r²SCAN gives scandium oxysulphide (P-3m1) (-4.5% uniaxial strain along [0001], other dimensions held) a strain energy of 23.86 meV atom⁻¹ and a uniaxial stress (tension positive) of -12.58 GPa.

GGA-PBEsol predicts that Al3GaP2As2 (Amm2) (+1.6% uniaxial strain along [100], other dimensions held) has a strain energy of 2.450 meV atom⁻¹ and a uniaxial stress (tension positive) of 2.248 GPa.

PET-OMAD-S (machine-learned potential) gives Pd2CuSn4 (R-3m) (+3.6% shear strain between [0001] and [1-100]) a strain energy of 2.974 meV atom⁻¹ and a τ of 1.292 GPa.

AM05 predicts that Rh4Sn3Pb5 (P-43m) (+2.4% uniaxial strain along [110], other dimensions held) has a strain energy of 4.554 meV atom⁻¹ and a uniaxial stress (tension positive) of 2.728 GPa.

GGA-PBEsol gives AlB3P4 (Cm) (-0.8% biaxial strain in the (010) plane) a strain energy of 1.921 meV atom⁻¹ and a ⟨σ_∥⟩ (tension positive) of -2.829 GPa.

MS1 predicts that RbKLi2Se2 (P4mm) (-3% biaxial strain in the (110) plane) has a strain energy of 9.390 meV atom⁻¹ and a ⟨σ_∥⟩ (tension positive) of -1.952 GPa.

r2SCAN-L predicts that rubidium tellurite (P321) (+1.5% biaxial strain in the (0001) plane) has a strain energy of 1.559 meV atom⁻¹ and a ⟨σ_∥⟩ (tension positive) of 0.904 GPa.

PET-OMat-S (machine-learned potential) predicts that VMo3N4 (P-6m2) (+1.2% shear strain between [0001] and [1-100]) has a strain energy of 1.037 meV atom⁻¹ and a τ of 2.808 GPa.

r²SCAN gives MgSO4 (I-4) (-0.5% uniaxial strain along [001]) a strain energy of 0.040 meV atom⁻¹ and a uniaxial stress (tension positive) of -0.079 GPa.

rigid-ion Morse (force field) gives LiNbO3-type magnesium metatitanate (R3c) (+2% biaxial strain in the (10-10) plane, other dimensions held) a strain energy of 11.13 meV atom⁻¹ and a ⟨σ_∥⟩ (tension positive) of 8.245 GPa.

GGA-PBEsol predicts that MgZnSe2 (R-3m) (-2% biaxial strain in the (0001) plane) has a strain energy of 7.719 meV atom⁻¹ and a ⟨σ_∥⟩ (tension positive) of -3.205 GPa.

GGA-PBEsol gives Al4N3P (P-43m) (+0.75% biaxial strain in the (001) plane) a strain energy of 0.837 meV atom⁻¹ and a ⟨σ_∥⟩ (tension positive) of 1.527 GPa.

PET-OMAD-S (machine-learned potential) gives Y3Rh2Ag (P4/mmm) (-0.75% biaxial strain in the (001) plane) a strain energy of 0.903 meV atom⁻¹ and a ⟨σ_∥⟩ (tension positive) of -0.945 GPa.

GGA-PBEsol gives Ca4TeSeF4 (Cmmm) (+2% biaxial strain in the (001) plane) a strain energy of 4.557 meV atom⁻¹ and a ⟨σ_∥⟩ (tension positive) of 1.969 GPa.

PET-OMAD-S (machine-learned potential) predicts that chalcopyrite CuBS2 (+2.25% biaxial strain in the (100) plane, other dimensions held) has a strain energy of 11.10 meV atom⁻¹ and a ⟨σ_∥⟩ (tension positive) of 5.508 GPa.

r²SCAN predicts that Mg2HfTiO6 (R3) (-0.75% uniaxial strain along [0001]) has a strain energy of 0.460 meV atom⁻¹ and a uniaxial stress (tension positive) of -1.822 GPa.

PET-OMat-S (machine-learned potential) gives barium metatantalate (P-31m) (+0.8% biaxial strain in the (0001) plane) a strain energy of 1.704 meV atom⁻¹ and a ⟨σ_∥⟩ (tension positive) of 2.108 GPa.

rVV10 predicts that SnPS3 (R-3) (-2% uniaxial strain along [11-20]) has a strain energy of 0.227 meV atom⁻¹ and a uniaxial stress (tension positive) of -0.155 GPa.

PET-OMat-S (machine-learned potential) gives spinel zinc gallium oxide (Fd-3m) (-1.5% uniaxial strain along [111], other dimensions held) a strain energy of 2.324 meV atom⁻¹ and a uniaxial stress (tension positive) of -4.635 GPa.

PET-MAD-S 1.6 (machine-learned potential) gives B4AlSb3As2 (Imm2) (+1.5% uniaxial strain along [001]) a strain energy of 1.689 meV atom⁻¹ and a uniaxial stress (tension positive) of 2.039 GPa.

GGA-PBEsol gives BaAl2SiSe6 (P1) (-1.2% biaxial strain in the (010) plane) a strain energy of 1.378 meV atom⁻¹ and a ⟨σ_∥⟩ (tension positive) of -0.731 GPa.

MACE-MPA-0 (machine-learned potential) gives TaMn4Ru (F-43m) (+2% biaxial strain in the (111) plane) a strain energy of 7.800 meV atom⁻¹ and a ⟨σ_∥⟩ (tension positive) of 5.429 GPa.

LDA predicts that Hf2GeN4 (I-42d) (+2.4% uniaxial strain along [001], other dimensions held) has a strain energy of 6.243 meV atom⁻¹ and a uniaxial stress (tension positive) of 6.797 GPa.

MACE-MPA-0+D3(BJ) (machine-learned potential) gives ditin trioxide (C2/m) (-1% biaxial strain in the (001) plane) a strain energy of 1.000 meV atom⁻¹ and a ⟨σ_∥⟩ (tension positive) of -1.108 GPa.

SG4 predicts that trimagnesium dinitride (P6_3/mmc) (-1.5% biaxial strain in the (0001) plane) has a strain energy of 5.330 meV atom⁻¹ and a ⟨σ_∥⟩ (tension positive) of -4.587 GPa.

SOGGA predicts that Rb2CdF2I2 (I4/mmm) (-1% biaxial strain in the (001) plane) has a strain energy of 1.395 meV atom⁻¹ and a ⟨σ_∥⟩ (tension positive) of -0.697 GPa.

PET-OMat-S (machine-learned potential) gives antiperovskite tetramanganese nitride (+0.5% uniaxial strain along [001]) a strain energy of 0.229 meV atom⁻¹ and a uniaxial stress (tension positive) of 1.563 GPa.

GGA-PBEsol gives VRhZn (P4/nmm) (-1% biaxial strain in the (001) plane) a strain energy of 2.055 meV atom⁻¹ and a ⟨σ_∥⟩ (tension positive) of -2.440 GPa.

PET-OMat-S (machine-learned potential) predicts that Ga4Al2N4SbP (Cm) (-1.5% biaxial strain in the (100) plane) has a strain energy of 5.328 meV atom⁻¹ and a ⟨σ_∥⟩ (tension positive) of -4.096 GPa.

GGA-PBEsol gives gallium(III) nitride (R3m) (-1.6% biaxial strain in the (0001) plane) a strain energy of 8.166 meV atom⁻¹ and a ⟨σ_∥⟩ (tension positive) of -7.367 GPa.

HSE06 predicts that CuAgHgSnSe2Te2 (C2) (+1.6% biaxial strain in the (010) plane, other dimensions held) has a strain energy of 4.523 meV atom⁻¹ and a ⟨σ_∥⟩ (tension positive) of 1.484 GPa.

rev-vdW-DF2 gives 1T-tin(IV) sulfide (+0.75% shear strain between [1-100] and [0001]) a strain energy of 0.039 meV atom⁻¹ and a τ of 0.080 GPa.